Simulation summary

Calculations on Al₄Ni₂IrRu (11-20) [No. 166] (slab thickness = 4.1 Å) with DFT-PBEsol yield a density of states within about 0.2 eV of the Fermi level of 0.591 states/eV per atom.
Calculations on ZnCoY₂ (110) [No. 225] (slab thickness = 7.2 Å) with r²SCAN+rVV10 yield a density of states within about 0.2 eV of the Fermi level of 0.842 states/eV per atom.
With DFT-PBEsol, we obtain for the (101) surface of HfVAu4 [P4/mmm] (12.8 Å film) a density of states within about 0.2 eV of the Fermi level of 0.823 states/eV per atom, a spin polarisation near the Fermi level of 31.92 % and a largest spin moment on one atom of 2.066 μB.
With hybrid DFT (HSE06), we obtain for Ni₂ScSb [No. 194] a density of states within about 0.2 eV of the Fermi level of 0.492 states/eV per atom.
Calculations on Pd4AuCu [P4/mmm] with r²SCAN+SOC yield a density of states within about 0.2 eV of the Fermi level of 1.182 states/eV per atom.
With DFT (r2SCAN), we obtain for AuPt₂Ca₃ (100) [No. 65] (slab thickness = 7.4 Å) a density of states within about 0.2 eV of the Fermi level of 0.319 states/eV per atom.
With DFT (r2SCAN), we obtain for the (11-20) surface of Mg2YCu2Ge2 [R-3m] (8.4 Å film) a density of states within about 0.2 eV of the Fermi level of 0.220 states/eV per atom.
Calculations on Al₅Ni₃Ru₂ (100) [No. 65] (slab thickness = 8.1 Å) with DFT (r2SCAN) yield a density of states within about 0.2 eV of the Fermi level of 0.622 states/eV per atom.
Calculations on a (010) slab of AlTa₃ (~10 Å thick, indexed on the ordered crystal's axes) with DFT-PBEsol yield a density of states within about 0.2 eV of the Fermi level of 0.916 states/eV per atom.
Calculations on Zn₆CuZr₂ (0001) [No. 164] (slab thickness = 11.0 Å) with hybrid DFT (HSE06) yield a density of states within about 0.2 eV of the Fermi level of 0.655 states/eV per atom.
With hybrid DFT (HSE06), we obtain for Al₂Ga₄Ag₂Mg₃ (10-10) [No. 164] (slab thickness = 7.6 Å) a density of states within about 0.2 eV of the Fermi level of 0.336 states/eV per atom.
Calculations on a (110) film of Sr2Ir (about 8 Å thick, with Rh for the outermost Ir) with HISS yield a density of states within about 0.2 eV of the Fermi level of 0.661 states/eV per atom.
Calculations on the (110) surface of CrN [I4/m] (15.9 Å film) with hybrid DFT (HSE06) yield a density of states within about 0.2 eV of the Fermi level of 0.435 states/eV per atom.
With EV93, we obtain for the (100) surface of MgLaRhGe2 [I-4m2] (12.5 Å film) a density of states within about 0.2 eV of the Fermi level of 0.580 states/eV per atom.
With DFT-PBEsol, we obtain for Zn₂IrY₈ (100) [No. 12] (slab thickness = 8.4 Å) a density of states within about 0.2 eV of the Fermi level of 1.241 states/eV per atom.
Calculations on Al₂LaBaGe₂ (11-20) [No. 164] (slab thickness = 4.3 Å) with hybrid DFT (HSE06) yield a density of states within about 0.2 eV of the Fermi level of 0.594 states/eV per atom.
Calculations on NbCaB₄ [No. 191] with r²SCAN+D3(BJ) yield a density of states within about 0.2 eV of the Fermi level of 0.308 states/eV per atom.
With N12, we obtain for InNbTa (100) [No. 107] (slab thickness = 6.9 Å) a density of states within about 0.2 eV of the Fermi level of 1.148 states/eV per atom.
Calculations on CuTiB [No. 63] with MS1 yield a density of states within about 0.2 eV of the Fermi level of 0.336 states/eV per atom.
With EV93, we obtain for the (11-20) surface of FeCoNi2 [P-3m1] (3.7 Å film) a density of states within about 0.2 eV of the Fermi level of 1.310 states/eV per atom, a spin polarisation near the Fermi level of -76.62 % and a largest spin moment on one atom of 2.976 μB.
Calculations on Sn₂Ni₃Sb (100) [No. 63] (slab thickness = 17.7 Å) with DFT (r2SCAN) yield a density of states within about 0.2 eV of the Fermi level of 0.520 states/eV per atom.
With DFT (r2SCAN), we obtain for a (100) slab of Ca₄Sr₈Ba (thickness: approx. 7 Å, indexing: ordered cell, substitution: Li for outermost Ca) (remark: doubtful) a density of states within about 0.2 eV of the Fermi level of 1.060 states/eV per atom.
Calculations on Mo₄Ta₅Hf [No. 123] with r²SCAN+SOC yield a density of states within about 0.2 eV of the Fermi level of 0.874 states/eV per atom.
Calculations on Sn₂Pd₄ScY (11-20) [No. 166] (slab thickness = 6.9 Å) with DFT (r2SCAN) yield a density of states within about 0.2 eV of the Fermi level of 0.436 states/eV per atom.